First-principles data

Q: What does AM05 give for PtPd$_{2}$MnO$_{6}$ (space group Cmmm) (remark: doubtful: it includes the strain energy of another functional's geometry)?
A: The E$_{mix}$ (ref. MnPt$_{3}$O$_{6}$ and MnPd$_{3}$O$_{6}$, both Cmmm) is 6.632 meV per atom.